[hybrid DFT (HSE06)] UPbO4 (Pbcm), S substituting for O (2-fold site), 3.12% S: computed maximum bandgap in the neighbourhood of the Fermi energy = 2.995 eV, computed energy gap between occupied and unoccupied states = 2.995 eV
[hybrid DFT (HSE06)] trigonal ordered Cd0.5Hg0.5S (No. 156), chlorine-for-sulfur substitution (next to 4 Cd), substitution level 1/16: computed maximum bandgap in the neighbourhood of the Fermi energy = 0.807 eV, computed energy gap between occupied and unoccupied states = 0.000 eV
[hybrid DFT (HSE06)] monoclinic NaSnF2Cl (No. 11), neutral vacancy on the chlorine sublattice, 30-site supercell: computed maximum bandgap in the neighbourhood of the Fermi energy = 2.246 eV, computed energy gap between occupied and unoccupied states = 1.469 eV, net spin magnetic moment per cell = 1 μ_B
[B3LYP] monoclinic NaVF4 (No. 14), chlorine-for-fluorine substitution (site 3 of 4), substitution level 1/32 (remark: doubtful): computed maximum bandgap in the neighbourhood of the Fermi energy = 3.209 eV